InAlN$_2$ in I$\bar{4}$2d, under biaxial strain of +2.4% in the (001) plane by HSE06@PBE -> calculated E$_{gap}$ 2.30 eV; vs experimental value: Al0.5In0.5N (alloy, wurtzite, P63mc): optical gap = 2.56 eV (film, sputtered on sapphire, degenerate n-type 10^20-10^21 cm-3, Burstein-Moss shifted)
FeGa$_2$Se$_4$ in I$\bar{4}$2m by PET-OMat-S (machine-learned potential) (remark: without LO-TO splitting) -> highest Γ-point phonon frequency 247 cm⁻¹
Mg$_2$Cd$_4$S$_3$Se$_3$ in P3m1, 2 GPa by r2SCAN meta-GGA -> direction-averaged hole mass m$_h$ (harmonic mean) 0.467 m₀
CdSnO$_2$ in P4mm by HSE06@PBE -> calculated E$_{gap}$ 1.12 eV
Al$_2$S$_2$Se in P$\bar{3}$m1 by PBE+D3(BJ) -> direction-averaged hole mass m$_h$ (harmonic mean) 0.628 m₀, Hill-averaged shear modulus G$_H$ 20.43 GPa, E$_{Hill}$ 51.74 GPa, c$_{11}$ 117.5 GPa, c$_{12}$ 32.55 GPa
HfTaCN in P4/mmm by DFT (PBE) -> mass per unit volume 13.89 g/cm3, mean nearest-neighbor separation 2.252 Å, a 3.185 Å, unit-cell edge length c 4.540 Å, avg. NN distance at the Ta site (6 neighbors) 2.258 Å
Rh2O3 in R-3c, +3% biaxial strain in the (0001) plane by DFT (PBEsol) (remark: doubtful: the gap is so narrow that the bands may be inverted) -> direction-averaged hole mass m$_h$ (harmonic mean) 1.907 m₀
θ-tantalum nitride, under biaxial strain of -3% in the (0001) plane by SCAN -> density of states N(E) averaged over approximately E$_F$ ± 0.2 eV 0.028 states/eV per atom, elastic strain energy 53.94 meV per atom, average of the two in-plane principal stresses (tension taken as positive) -28.09 GPa
AgCu2Al3 in P4/mmm by PET-OMat-S (machine-learned potential) -> c$_{44}$ 14.32 GPa, ν$_H$ 0.387, v$_L$ (polycrystal) 4.718 km s⁻¹, transverse wave speed c$_T$ in a polycrystalline solid 2.024 km s⁻¹, Debye temperature from elastic wave velocities 279.3 K
HfZrTi$_2$O$_8$ in Pmm2, 7.5 GPa by PET-MAD-S 1.6 (machine-learned potential) -> volume per atom 10.2 Å3/atom
WMoGe2Si2 in Cm, -2% biaxial strain in the (010) plane by DFT (PBE) -> longest Mo bond length in the first coordination shell 2.714 Å, strain perpendicular to the (010) plane 1.114 %
TiTaGe$_4$ in F222, under biaxial strain of +0.5% in the (100) plane by MACE-MPA-0 (machine-learned potential) -> volume per atom 16.2 Å3/atom
HgPNI$_2$ in Amm2, 1 GPa by DFT-LDA (remark: doubtful) -> direction-averaged hole mass m$_h$ (harmonic mean) 0.905 m₀
SnBiSbTe$_4$, freestanding sheet, ΔL/L$_0$ = +3% along the in-plane direction orthogonal to a shortest lattice vector, other dimensions clamped by DFT-LDA -> m$_e$* 0.10 m₀
NiCuIn in P3m1 by revPBE -> density of states N(E) averaged over approximately E$_F$ ± 0.4 eV 0.564 states/eV per atom
HfTaTi$_2$O$_8$ in P$\bar{4}$m2 by DFT (PBE) (remark: doubtful) -> density of states N(E) averaged over approximately E$_F$ ± 0.4 eV 0.332 states/eV per atom, degree of spin polarisation around E$_F$ 76.34 %
Ga$_3$AlSb$_4$ in R3m, [0001], [1$\bar{1}$00] shear strain component = +3.38% by DFT-LDA -> mean nearest-neighbor separation 2.621 Å, shortest bond length from Al to its first coordination sphere 2.628 Å, longest Al bond length in the first coordination shell 2.655 Å
TiSnS$_3$Se in P3m1 by MACE-MPA-0+D3(BJ) (machine-learned potential) -> volume per atom 21.6 Å3/atom
InTe in P63/mmc by RPBE (remark: doubtful: it includes the strain energy of another functional's geometry) -> total energy with respect to the R3m structure 81.06 meV per atom
bismuth dioxide in P4$_2$/mnm by rVV10 (remark: doubtful: it includes the strain energy of another functional's geometry) -> E$_{form}$ -1.15 eV per atom
MoSeTe, freestanding sheet, ε$_{xx}$ = +3%, other strain components zero, x ∥ shortest lattice vector by LAK (remark: doubtful) -> electron affinity 3.56 eV
rutile tin dioxide in P4$_2$/mnm by DFT-LDA -> m$_e$* 0.19 m₀; vs experimental value: electron mass = 0.3 m_e (density-of-states)
lithium gallate in P4/mmm, +0.8% uniaxial deformation along [001] by PW91 -> calculated E$_{gap}$ 1.39 eV; vs experimental value: unstrained LiGaO2 (Pna21): band gap = 5.2 eV
VWSSe$_3$ in P3m1 by optB86b-vdW -> net spin moment 0.14 μ_B/atom
hexagonal La2O2S in P-3m1, +4.5% shear strain between [11-20] and [1-100] by DFT (PBE) -> elastic strain energy 5.532 meV per atom, shear stress 1.973 GPa
BaPbHf2O6 in Pmm2 by DFT (PBE) -> volume per atom 14.7 Å3/atom
CaMgF$_4$ in P4/mmm, under biaxial strain of +1% in the (100) plane by PET-OMat-S (machine-learned potential) -> volume per atom 12.3 Å3/atom
Co$_2$NBr in P3m1 by DFT (PBE) (remark: doubtful) -> density of states N(E) averaged over approximately E$_F$ ± 0.2 eV 0.866 states/eV per atom, average band velocity magnitude at E$_F$ 1.769 10⁵ m/s, degree of spin polarisation around E$_F$ -8.07 %, maximum site-projected spin moment 1.653 μ_B
GeBi$_2$Te$_4$ in R3m, (0001) plane strained biaxially by +3%, remaining dimensions unchanged by GFN1-xTB (tight binding) -> elastic strain energy 20.45 meV per atom, average of the two in-plane principal stresses (tension taken as positive) 3.306 GPa
Pt4GeSi3 in Pm by LAK -> density of states N(E) averaged over approximately E$_F$ ± 0.2 eV 0.228 states/eV per atom
V6ReO12 in R-3 by r2SCAN meta-GGA -> net spin moment 0.05 μ_B/atom
Si$_8$C$_3$Ge$_5$ in Cm, under biaxial strain of +1.2% in the (001) plane by GFN1-xTB (tight binding) -> density of states N(E) averaged over approximately E$_F$ ± 0.4 eV 0.176 states/eV per atom, elastic strain energy 3.289 meV per atom, average of the two in-plane principal stresses (tension taken as positive) 2.279 GPa